Simulation summary

compound	system	method	remark	ΔE_FS vs. neutral site + H2(g) [eV]
O vacancy near the amorphous Al2O3/amorphous InGa3Zn2O8 interface	2.3 Å into the amorphous InGa3Zn2O8 from interface 2, total charge 0, reaction: the O vacancy + H2 → 2 H on its cations	HISS	one path at one site in one model; not checked against measurements	-0.13
O vacancy near the amorphous SiO2/amorphous InGaZnO4 interface	2.2 Å into the amorphous InGaZnO4 from interface 2, total charge 0, reaction: the O vacancy + H2 → 2 H on its cations	r2SCAN+rVV10	one path at one site in one model; an end point may not be fully relaxed; the products have a lower arrangement; not checked against measurements	0.20